Relaxed structures from a DFT study of a Ga vacancy near the interface of Al2O3 on Ga-terminated GaAs(001)

They can include metastable forms and reference structures, such as a clean host or a free molecule. Learned potentials proposed many of the starting structures, and made any amorphous part.

A periodic cell (Al56As48Ga55H2O95, net moment 1 μB), relaxed in r2SCAN:
256
Lattice="11.3358 0 0 0 11.3358 0 -0.0466 0.1965 31.2178" pbc="T T T"
O 1.764 4.08 0.24
Ga 8.689 8.687 0.164
Ga 2.609 8.816 0.245
Ga 8.188 2.737 0.285
Ga 5.815 5.505 0.347
Ga 0.159 11.245 0.319
Ga 5.289 0.469 0.502
Ga 2.886 2.898 0.983
As 9.84 4.29 1.398
As 1.285 7.15 1.484
As 7.086 7.266 1.5
As 4.123 10.055 1.723
As 9.912 10.057 1.74
As 1.357 1.331 1.919
As 6.981 1.456 1.893
As 4.383 4.437 1.966
Ga 8.478 5.737 2.932
Ga 11.241 2.96 3.006
Ga 5.63 8.601 3.021
Ga 2.711 5.838 3.053
Ga 11.311 8.533 3.057
Ga 8.468 0.037 3.209
Ga 5.714 2.964 3.346
Ga 2.797 11.347 3.311
As 9.861 1.559 4.52
As 1.344 4.346 4.465
As 9.865 7.127 4.456
As 4.18 7.22 4.479
As 7.016 9.956 4.547
As 4.214 1.508 4.627
As 7.146 4.433 4.583
As 1.33 9.924 4.594
Ga 11.268 0.097 5.933
Ga 11.281 5.749 5.914
Ga 5.601 5.793 5.923
Ga 8.458 8.534 5.928
Ga 5.635 0.073 5.995
Ga 2.749 2.945 5.958
Ga 8.484 2.95 5.987
Ga 2.794 8.573 5.983
As 9.86 9.997 7.342
As 1.347 1.501 7.373
As 7.047 1.522 7.375
As 4.199 4.352 7.356
As 9.889 4.356 7.385
As 1.363 7.154 7.363
As 7.013 7.177 7.378
As 4.191 10.006 7.387
Ga 2.774 0.087 8.801
Ga 8.453 0.083 8.768
Ga 5.599 2.912 8.798
Ga 11.268 2.918 8.794
Ga 2.785 5.761 8.783
Ga 8.439 5.752 8.786
Ga 5.598 8.598 8.803
Ga 11.302 8.604 8.778
As 4.197 1.471 10.232
As 9.851 1.489 10.208
As 1.359 4.338 10.171
As 7.016 4.341 10.209
As 4.17 7.194 10.219
As 9.862 7.196 10.173
As 1.379 10.005 10.247
As 7.017 10.036 10.185
Ga 11.287 0.105 11.641
Ga 2.748 2.92 11.581
Ga 8.401 2.881 11.622
Ga 5.605 5.79 11.616
Ga 11.297 5.779 11.571
Ga 8.426 8.612 11.568
Ga 2.788 8.591 11.718
Ga 5.611 11.373 11.688
As 9.885 4.326 12.934
As 4.12 4.375 12.957
As 7.024 7.242 12.996
As 9.814 10.027 13.005
As 1.371 1.534 13.061
As 6.957 1.525 13.106
As 1.333 7.139 13.087
As 4.302 9.901 13.194
Ga 8.398 5.693 14.259
Ga 2.88 0.131 14.412
Ga 5.471 3.033 14.431
Ga 11.293 3.037 14.441
Ga 11.17 8.569 14.401
Ga 8.437 0.101 14.457
Ga 2.86 5.793 14.551
Ga 5.702 8.415 14.767
As 6.777 4.645 15.702
As 1.351 10.049 15.674
As 9.783 1.654 15.785
As 9.708 7.083 15.794
As 4.063 1.649 15.961
As 1.337 4.387 15.986
As 7.175 10.073 16.039
Ga 5.485 6.756 16.661
Ga 8.014 2.992 16.891
As 2.4 8.058 16.85
Ga 0.061 0.305 16.974
Ga 5.714 0.336 17.158
Ga 11.288 5.981 17.285
Ga 8.33 8.303 17.408
Ga 2.349 2.727 17.543
H 4.389 5.995 17.468
O 0.85 7.7 17.838
O 6.837 1.766 17.878
O 6.651 7.609 18.005
O 3.557 8.532 18.024
O 1.236 1.29 18.148
O 10.935 10.618 18.429
O 8.552 3.698 18.486
O 4.636 10.97 18.591
O 9.613 8.202 18.808
O 11.126 5.097 18.911
Al 0.078 8.962 18.886
O 2.841 3.774 19.038
O 1.766 9.954 19.436
Al 7.449 2.337 19.492
Al 3.491 9.604 19.476
Al 0.907 0.155 19.582
Al 9.914 3.804 19.661
Al 6.264 7.652 19.757
Al 5.189 0.429 20.024
Al 1.265 4.71 19.997
Al 4.379 3.647 20.122
O 6.276 3.704 20.078
O 9.091 2.169 20.196
O 0.278 3.111 20.246
O 6.885 0.62 20.268
O 5.314 6.237 20.317
O 1.933 6.444 20.279
O 7.741 6.851 20.327
Al 9.228 7.742 20.535
O 6.247 9.276 20.505
O 4.371 1.927 20.59
O 11.253 8.482 20.644
Al 7.172 5.206 20.772
O 3.872 8.351 20.766
O 9.013 4.716 20.939
Al 3.626 6.55 20.9
O 10.88 11.276 20.852
O 1.8 0.98 20.985
O 4.13 10.794 21.087
O 8.83 9.332 21.237
O 3.444 4.627 21.26
Al 7.428 10.472 21.256
Al 9.726 1.142 21.376
Al 0.625 6.954 21.455
Al 3.37 0.991 21.74
Al 0.891 2.324 21.679
O 0.376 5.147 21.654
Al 10.483 9.789 21.682
Al 4.949 9.273 22.003
O 10.004 7.002 22.073
O 8.551 0.276 22.248
Al 10.007 5.163 22.412
O 6.799 5.216 22.52
O 10.751 1.928 22.6
O 2.161 2.827 22.802
O 3.582 6.554 22.812
O 6.411 10.365 22.819
O 5.984 7.891 22.929
Al 3.05 4.489 23.004
O 1.088 7.618 23.034
O 6.693 2.113 23.268
Al 5.417 6.186 23.276
O 4.019 0.802 23.371
O 9.026 3.84 23.41
O 3.664 9.369 23.419
O 10.828 9.705 23.385
Al 7.237 3.805 23.521
O 4.685 4.378 23.619
Al 7.673 0.356 23.782
Al 2.691 7.856 23.759
Al 10.701 7.501 23.892
O 10.736 5.714 24.038
Al 6.975 8.965 23.979
Al 9.865 2.444 24.053
O 1.54 0.696 24.238
Al 5.338 1.592 24.243
Al 3.12 10.859 24.397
O 8.239 10.12 24.493
Al 0.446 10.674 24.524
Al 1.595 2.592 24.606
O 2.117 4.448 24.569
O 8.937 7.728 24.695
O 8.795 1.352 24.87
O 11.208 3.044 24.994
O 5.318 6.305 25.034
O 1.842 9.713 25.059
O 6.447 0.496 25.212
O 6.825 4.204 25.178
Al 5.026 4.453 25.391
Al 9.514 9.35 25.441
O 4.667 2.631 25.471
Al 10.911 4.756 25.452
O 2.415 7.175 25.46
O 11.129 8.149 25.591
O 6.073 8.967 25.575
O 10.617 10.768 25.823
O 4.027 11.38 25.877
Al 2.3 5.456 26.031
Al 1.421 8.451 26.236
Al 5.878 7.333 26.311
Al 7.819 1.15 26.446
O 2.059 2.286 26.371
O 9.427 5.101 26.364
Al 5.665 10.53 26.376
Al 8.999 7.09 26.491
Al 3.726 1.703 26.583
Al 7.627 4.567 26.721
O 3.818 4.865 26.66
O 0.685 5.214 26.759
O 7.365 6.505 26.785
O 7.959 2.781 27.058
O 8.915 8.914 27.065
O 4.665 7.233 27.587
Al 10.554 11.063 27.553
O 6.713 11.481 27.613
O 9.103 0.679 27.822
Al 0.889 2.286 27.768
O 6.104 4.526 27.831
O 2.13 8.993 27.781
O 4.846 9.841 27.844
O 0.723 0.539 28.01
O 10.705 3.152 28.003
O 9.955 6.908 28.003
Al 10.414 5.169 28.129
O 4.377 1.652 28.198
Al 4.563 5.539 28.276
Al 3.788 8.523 28.409
Al 9.048 2.645 28.453
O 11.034 9.688 28.522
O 8.675 4.504 28.795
Al 9.676 8.541 28.756
Al 4.846 11.298 28.792
Al 1.444 10.341 28.924
O 1.895 2.84 29.106
O 3.077 5.391 29.12
Al 7.719 11.446 29.228
Al 6.997 4.859 29.323
O 3.042 11.289 29.301
Al 3.166 1.72 29.526
O 0.135 5.352 29.59
O 8.443 9.825 29.706
Al 1.75 4.579 29.784
O 5.729 6.042 29.75
O 8.308 1.838 29.896
O 3.58 8.486 30.092
O 6.034 11.44 30.093
H 10.813 0.945 30.393
O 9.807 7.717 30.472
O 1.203 10.128 30.711
O 3.971 1.971 31.049
O 6.923 4.217 30.952
Ga 10.887 6.258 31.15

A periodic cell (Al56As48Ga55H2O95, net moment 1 μB), relaxed in r2SCAN:
256
Lattice="11.3358 0 0 0 11.3358 0 -0.0466 0.1965 31.2178" pbc="T T T"
Ga 8.669 8.696 0.171
Ga 2.59 8.818 0.238
Ga 8.163 2.751 0.275
O 1.724 4.097 0.263
Ga 5.787 5.526 0.319
Ga 0.14 11.254 0.303
Ga 5.273 0.482 0.5
Ga 2.864 2.915 0.984
As 9.814 4.305 1.382
As 1.258 7.164 1.471
As 7.057 7.282 1.487
As 4.101 10.07 1.705
As 9.894 10.075 1.733
As 1.331 1.345 1.905
As 6.962 1.475 1.886
As 4.361 4.466 1.949
Ga 8.456 5.758 2.904
Ga 11.219 2.984 2.976
Ga 2.686 5.863 3.028
Ga 5.607 8.628 2.997
Ga 11.293 8.551 3.037
Ga 8.45 0.061 3.189
Ga 2.78 0.029 3.284
Ga 5.696 2.992 3.319
As 1.318 4.374 4.436
As 9.841 7.149 4.428
As 4.146 7.26 4.449
As 9.841 1.588 4.492
As 6.992 9.986 4.521
As 4.195 1.534 4.593
As 7.126 4.462 4.556
As 1.315 9.944 4.565
Ga 11.255 0.123 5.882
Ga 2.732 2.976 5.909
Ga 5.574 5.837 5.861
Ga 11.256 5.776 5.884
Ga 8.436 8.563 5.884
Ga 5.618 0.111 5.964
Ga 8.468 2.981 5.953
Ga 2.77 8.61 5.966
As 1.33 1.531 7.313
As 7.03 1.563 7.344
As 4.176 4.404 7.287
As 1.329 7.189 7.337
As 6.985 7.209 7.32
As 9.845 10.029 7.284
As 9.865 4.387 7.359
As 4.174 10.052 7.363
Ga 8.459 0.117 8.709
Ga 11.259 2.935 8.736
Ga 5.592 3.003 8.725
Ga 2.765 5.792 8.727
Ga 8.39 5.787 8.731
Ga 11.251 8.636 8.741
Ga 2.756 0.15 8.759
Ga 5.591 8.633 8.751
As 4.175 1.609 10.143
As 1.337 4.361 10.107
As 9.779 7.226 10.129
As 7.043 10.059 10.116
As 9.839 1.53 10.16
As 6.996 4.396 10.195
As 4.177 7.205 10.152
As 1.344 10.052 10.17
Ga 5.657 0.193 11.476
Ga 11.199 5.758 11.456
Ga 11.265 0.139 11.588
Ga 8.412 2.941 11.585
Ga 2.751 3.025 11.57
Ga 5.586 5.839 11.62
Ga 2.765 8.613 11.574
Ga 8.371 8.625 11.59
As 4.309 10.077 12.839
As 1.243 7.137 12.863
As 1.347 1.602 12.973
As 7.003 1.554 13.029
As 9.861 4.353 12.959
As 4.1 4.484 13.018
As 9.817 10.037 12.963
As 6.94 7.282 13.092
Ga 2.882 0.14 14.176
Ga 8.438 5.799 14.343
Ga 11.196 8.531 14.3
Ga 5.425 2.965 14.373
Ga 2.624 5.886 14.45
Ga 8.425 11.403 14.432
Ga -0.002 3.054 14.457
Ga 5.613 8.856 14.56
As 1.665 9.771 15.402
As 7.02 4.297 15.6
As 3.493 7.958 15.624
As 10.027 1.416 15.745
As 4.152 1.458 15.795
As 9.875 7.079 15.831
As 1.419 4.337 16.017
As 7.212 10.035 16.05
Ga 8.3 2.747 16.903
Ga 0.428 11.371 16.911
Ga 5.809 0.321 17.222
Ga 2.635 2.528 17.433
Ga 0.15 5.995 17.38
Ga 8.431 8.125 17.481
O 7.01 1.703 17.887
Ga 3.055 7.227 17.879
O 1.123 7.564 17.919
O 6.779 7.72 17.98
O 1.428 1.154 18.104
H 3.217 5.703 18.068
O 8.717 3.639 18.434
O 11.167 10.433 18.363
O 4.71 11.143 18.63
O 3.576 3.41 18.669
O 9.777 8.016 18.858
O 4.262 8.205 18.882
Al 0.284 8.796 18.918
O 11.233 5.105 18.998
O 1.979 9.856 19.447
Al 7.512 2.348 19.517
Al 6.018 7.702 19.57
Al 1.048 11.369 19.568
Al 9.973 3.855 19.698
Al 3.645 9.532 19.891
Al 5.206 0.508 20.117
Al 4.478 3.616 20.119
O 6.371 3.71 20.095
O 6.923 0.628 20.313
O 9.112 2.265 20.313
O 0.37 3.17 20.35
Al 1.226 4.817 20.289
O 7.569 6.912 20.316
O 5.219 6.169 20.442
O 1.896 6.556 20.394
Al 9.099 7.695 20.511
O 6.109 9.251 20.601
O 0.053 8.587 20.708
Al 7.128 5.268 20.779
O 10.889 11.295 20.76
O 4.473 1.976 20.852
O 9.032 4.85 20.9
O 1.852 0.909 20.992
Al 3.581 6.606 21.009
O 3.13 4.507 21.098
O 8.815 9.343 21.117
O 4.166 10.82 21.179
O 3.701 8.368 21.32
Al 7.387 10.426 21.262
Al 9.729 1.115 21.381
Al 0.589 7.077 21.542
Al 10.455 9.814 21.63
Al 0.915 2.217 21.697
O 0.324 5.26 21.785
Al 3.379 1.017 21.857
O 9.964 7.104 22.079
Al 5.028 9.231 22.246
O 8.591 0.207 22.266
Al 9.941 5.239 22.439
O 6.834 5.198 22.544
O 10.774 1.849 22.625
O 2.185 2.736 22.825
O 3.539 6.388 22.881
O 6.48 10.311 22.896
Al 3.029 4.439 22.963
O 1.076 7.648 23.134
O 6.043 7.84 23.057
O 6.7 2.056 23.27
Al 5.438 6.137 23.274
O 9.026 3.82 23.365
O 10.789 9.71 23.363
O 4.006 0.736 23.479
Al 7.234 3.753 23.503
O 4.691 4.276 23.532
O 3.749 9.33 23.687
Al 7.673 0.328 23.79
Al 2.724 7.813 23.778
Al 10.657 7.589 23.896
Al 9.866 2.434 24.038
O 10.606 5.798 24.08
Al 7.136 8.853 24.099
O 1.509 0.695 24.285
Al 5.342 1.568 24.263
O 2.117 4.418 24.549
Al 0.396 10.683 24.526
Al 3.099 10.827 24.524
Al 1.581 2.575 24.628
O 8.254 10.169 24.604
O 8.802 7.794 24.703
O 8.78 1.375 24.874
O 11.192 3.074 24.976
O 5.258 6.234 25.032
O 1.762 9.735 25.127
O 6.431 0.483 25.244
O 6.791 4.159 25.157
Al 4.975 4.405 25.345
Al 10.861 4.777 25.442
O 4.642 2.606 25.476
O 2.371 7.162 25.486
Al 9.494 9.372 25.538
O 11.039 8.161 25.62
O 6.112 8.924 25.633
O 10.597 10.783 25.86
Al 2.274 5.433 26.016
O 4.006 11.362 25.988
Al 5.822 7.288 26.3
Al 1.369 8.437 26.253
Al 7.801 1.139 26.446
O 2.043 2.291 26.399
O 9.383 5.09 26.378
Al 5.667 10.491 26.399
Al 8.944 7.079 26.521
Al 3.715 1.705 26.618
Al 7.578 4.538 26.699
O 3.785 4.821 26.653
O 0.653 5.213 26.741
O 7.316 6.466 26.772
O 7.936 2.771 27.07
O 8.863 8.887 27.12
O 4.613 7.197 27.576
Al 10.549 11.083 27.586
O 6.69 11.475 27.641
O 9.083 0.677 27.841
Al 0.878 2.287 27.79
O 6.085 4.496 27.84
O 2.108 8.974 27.797
O 4.859 9.803 27.884
O 0.719 0.54 28.04
O 10.688 3.145 28.01
O 9.921 6.891 28.019
Al 10.386 5.152 28.135
O 4.373 1.671 28.231
Al 4.542 5.502 28.261
Al 3.773 8.501 28.417
Al 9.028 2.642 28.461
O 11.016 9.682 28.525
O 8.671 4.488 28.831
Al 9.66 8.534 28.776
Al 4.853 11.299 28.782
Al 1.443 10.334 28.921
O 1.871 2.825 29.142
O 3.087 5.339 29.149
Al 7.704 11.448 29.242
Al 6.985 4.857 29.319
O 3.044 11.278 29.302
Al 3.155 1.709 29.542
O 0.126 5.352 29.584
O 5.729 6.058 29.727
O 8.431 9.834 29.728
Al 1.733 4.568 29.801
O 8.292 1.838 29.909
O 3.552 8.444 30.102
O 6.02 11.445 30.107
H 10.784 0.952 30.383
O 9.792 7.72 30.485
O 1.189 10.137 30.708
O 6.889 4.224 30.953
O 3.947 1.978 31.068
Ga 10.873 6.258 31.14

A periodic cell (Al56As48Ga55H2O95, net moment 1 μB), relaxed in r2SCAN:
256
Lattice="11.3358 0 0 0 11.3358 0 -0.0466 0.1965 31.2178" pbc="T T T"
O 1.79 4.147 0.214
Ga 8.686 8.703 0.176
Ga 2.612 8.826 0.223
Ga 8.17 2.761 0.296
Ga 5.786 5.546 0.342
Ga 0.154 11.26 0.301
Ga 5.272 0.495 0.485
Ga 2.879 2.932 0.953
As 9.827 4.314 1.394
As 1.277 7.176 1.481
As 7.069 7.293 1.502
As 4.108 10.079 1.705
As 9.906 10.083 1.74
As 1.343 1.368 1.89
As 6.958 1.473 1.894
As 4.365 4.464 1.966
Ga 8.459 5.759 2.923
Ga 11.222 2.982 2.995
Ga 2.691 5.859 3.05
Ga 5.61 8.632 3.011
Ga 11.297 8.555 3.053
Ga 8.448 0.058 3.203
Ga 2.773 0.037 3.283
Ga 5.694 2.986 3.339
As 9.841 7.149 4.448
As 9.839 1.584 4.512
As 1.315 4.368 4.459
As 4.155 7.255 4.47
As 6.991 9.98 4.542
As 4.186 1.528 4.612
As 7.124 4.458 4.576
As 1.312 9.954 4.581
Ga 11.243 0.118 5.918
Ga 2.719 2.96 5.94
Ga 5.573 5.825 5.902
Ga 11.246 5.766 5.907
Ga 8.427 8.551 5.916
Ga 5.603 0.097 5.985
Ga 8.459 2.973 5.978
Ga 2.766 8.605 5.978
As 4.161 4.385 7.323
As 1.324 7.179 7.348
As 9.829 10.017 7.321
As 1.314 1.523 7.362
As 7.013 1.548 7.363
As 9.854 4.375 7.389
As 6.982 7.196 7.371
As 4.159 10.039 7.392
Ga 8.423 0.099 8.744
Ga 2.736 0.122 8.804
Ga 11.234 2.928 8.791
Ga 5.564 2.963 8.761
Ga 2.735 5.77 8.757
Ga 8.395 5.769 8.788
Ga 5.563 8.615 8.794
Ga 11.254 8.62 8.761
As 9.811 1.498 10.198
As 4.144 1.572 10.203
As 1.309 4.364 10.169
As 6.97 4.356 10.217
As 4.124 7.189 10.189
As 9.82 7.209 10.173
As 1.328 10.019 10.225
As 6.99 10.058 10.164
Ga 5.588 0.144 11.581
Ga 11.238 0.107 11.633
Ga 8.372 2.892 11.619
Ga 2.701 2.986 11.616
Ga 5.531 5.792 11.614
Ga 11.228 5.773 11.58
Ga 8.387 8.626 11.567
Ga 2.721 8.571 11.663
As 1.298 1.563 13.039
As 9.814 4.333 12.968
As 4.056 4.445 13.05
As 6.962 7.234 12.985
As 4.233 10.01 12.975
As 9.794 10.008 13.014
As 6.937 1.531 13.094
As 1.257 7.143 13.08
Ga 8.335 5.724 14.302
Ga 2.802 11.417 14.313
Ga 5.402 2.977 14.426
Ga 11.24 3.032 14.478
Ga 11.075 8.481 14.473
Ga 5.667 8.694 14.492
Ga 8.41 11.403 14.458
Ga 2.65 5.792 14.611
As 1.267 10.034 15.562
As 6.788 4.509 15.728
As 4.072 1.473 15.843
As 9.775 1.581 15.817
As 9.675 6.97 15.863
As 4.165 7.369 15.911
As 7.163 9.982 16.027
As 1.31 4.295 16.058
Ga 8.031 2.874 16.94
O 3.482 8.632 16.939
Ga 0.083 0.221 16.984
Ga 5.729 0.263 17.138
Ga 5.648 6.068 17.307
Ga 2.498 2.52 17.442
Ga 0.038 5.976 17.384
Ga 8.276 8.152 17.481
O 0.775 7.561 17.796
O 6.827 1.68 17.905
O 1.302 1.18 18.127
O 6.608 7.52 18.141
O 11.022 10.496 18.431
O 8.521 3.64 18.512
H 5.049 5.308 18.516
O 4.723 10.651 18.5
Al 3.511 9.185 18.617
O 3.433 3.391 18.686
Al 0.127 8.796 18.798
O 9.545 8.159 18.865
O 11.101 5.007 18.984
O 1.964 9.793 19.189
Al 1.067 11.305 19.523
Al 7.423 2.224 19.56
Al 9.884 3.764 19.683
O 4.19 7.878 19.685
Al 6.054 7.657 19.923
Al 5.304 11.22 20.047
Al 4.47 3.328 20.071
O 6.957 0.479 20.241
O 9.108 2.141 20.233
O 6.327 3.614 20.214
Al 1.114 4.744 20.218
O 0.361 3.08 20.345
O 1.857 6.44 20.303
O 7.639 6.851 20.39
O 4.537 1.6 20.55
Al 9.126 7.726 20.557
O 0.025 8.523 20.624
O 6.253 9.339 20.631
Al 3.604 6.418 20.721
O 10.971 11.265 20.815
Al 7.193 5.171 20.885
O 1.916 0.826 20.975
O 3.255 4.467 21.008
O 9.036 4.723 20.959
O 5.401 6.168 20.964
O 8.886 9.332 21.276
O 4.204 10.522 21.26
Al 7.542 10.484 21.341
Al 9.812 1.113 21.377
Al 0.601 7.013 21.486
Al 10.565 9.776 21.643
Al 3.509 0.745 21.681
Al 0.99 2.15 21.684
O 0.339 5.202 21.78
O 9.996 7.053 22.066
O 8.637 0.292 22.296
Al 5.159 9.408 22.328
Al 9.964 5.195 22.465
O 10.836 1.835 22.634
O 3.5 6.597 22.624
O 7.022 5.225 22.658
O 2.15 2.827 22.806
Al 3.011 4.464 22.857
O 6.552 10.424 22.935
Al 5.463 6.195 22.982
O 6.115 7.955 22.977
O 1.069 7.653 23.069
O 6.738 2.086 23.274
O 4.045 0.718 23.366
O 9.099 3.795 23.44
O 4.689 4.396 23.356
O 10.849 9.727 23.373
O 3.725 9.3 23.531
Al 7.315 3.758 23.568
Al 2.709 7.793 23.746
Al 7.724 0.38 23.827
Al 10.689 7.578 23.882
Al 9.951 2.408 24.06
O 10.636 5.8 24.093
Al 7.232 8.86 24.108
Al 5.349 1.564 24.206
O 1.568 0.72 24.266
Al 3.119 10.854 24.443
O 2.202 4.489 24.516
Al 0.448 10.714 24.523
Al 1.644 2.64 24.597
O 8.31 10.203 24.62
O 8.83 7.817 24.685
O 5.225 6.318 24.819
O 8.829 1.399 24.914
O 11.255 3.093 24.992
O 1.822 9.738 25.072
O 6.728 4.151 25.174
Al 4.931 4.489 25.16
O 6.46 0.54 25.252
O 4.546 2.657 25.303
Al 10.859 4.784 25.466
O 2.391 7.182 25.454
Al 9.558 9.387 25.539
O 11.079 8.184 25.598
O 6.123 8.956 25.575
O 10.659 10.801 25.865
O 4.048 11.395 25.893
Al 2.309 5.457 26.012
Al 5.778 7.291 26.163
Al 1.403 8.465 26.224
O 2.068 2.333 26.378
O 9.37 5.101 26.393
Al 5.698 10.518 26.371
Al 7.827 1.168 26.469
Al 3.74 1.744 26.542
Al 8.912 7.09 26.519
O 3.872 4.879 26.582
Al 7.535 4.549 26.693
O 0.684 5.23 26.728
O 7.273 6.476 26.671
O 7.947 2.8 27.091
O 8.882 8.9 27.102
O 4.644 7.231 27.516
Al 10.578 11.117 27.59
O 6.716 11.485 27.638
O 9.106 0.699 27.847
Al 0.897 2.325 27.764
O 2.129 9.007 27.766
O 4.859 9.84 27.835
O 6.123 4.518 27.889
O 0.746 0.577 28.036
O 10.7 3.171 28.01
O 9.887 6.904 28.02
O 4.395 1.69 28.159
Al 10.366 5.17 28.162
Al 4.589 5.538 28.224
Al 3.796 8.522 28.379
Al 9.041 2.67 28.483
O 11.033 9.707 28.52
Al 9.671 8.558 28.774
Al 4.876 11.325 28.75
O 8.701 4.504 28.894
Al 1.473 10.362 28.911
O 3.083 5.399 29.038
O 1.903 2.868 29.106
Al 7.721 11.462 29.249
O 3.072 11.314 29.275
Al 7.008 4.881 29.362
Al 3.186 1.746 29.491
O 0.143 5.389 29.577
O 5.735 6.085 29.746
O 8.445 9.844 29.725
Al 1.763 4.617 29.752
O 8.3 1.85 29.92
O 3.563 8.477 30.064
O 6.027 11.463 30.091
H 10.787 0.945 30.377
O 9.815 7.739 30.486
O 1.218 10.158 30.697
O 3.967 2.003 31.029
O 6.894 4.242 30.988
Ga 10.895 6.272 31.149
